Task: estimate the LDA result for cubic sulfur (S) (#221) (remark: doubtful).
Answer: avg. Fermi velocity vF 15.19 10⁵ m/s

Q: What does PBEsol give for cubic Mn₂FeAl (#225) (remark: not the ground state)?
A: The avg. Fermi velocity vF is 1.290 10⁵ m/s and the max. atomic spin moment ms is 2.464 μ_B.

Task: estimate the LDA result for hexagonal ZrPo (#194) (ε_[1-100] = +1.5%, uniaxial) (remark: doubtful).
Answer: avg. Fermi velocity vF 3.121 10⁵ m/s

Q: What does TM give for tetragonal lanthanum bismuthide (LaBi) (#123) (at 1.5 GPa) (remark: doubtful)?
A: The avg. Fermi velocity vF is 3.629 10⁵ m/s.

Task: estimate the PBEsol result for tetragonal Ag₂CuIn (#123) (remark: doubtful).
Answer: avg. Fermi velocity vF 11.84 10⁵ m/s

Q: What does PBEsol give for tetragonal ZnNiN (#123)?
A: The avg. Fermi velocity vF is 2.912 10⁵ m/s, the arithmetic mean of the Voigt and Reuss shear moduli is 45.32 GPa, the Young's modulus (Voigt–Reuss–Hill average) is 124.8 GPa, the C11 is 197.7 GPa, the C12 is 113.6 GPa and the C13 is 115.5 GPa.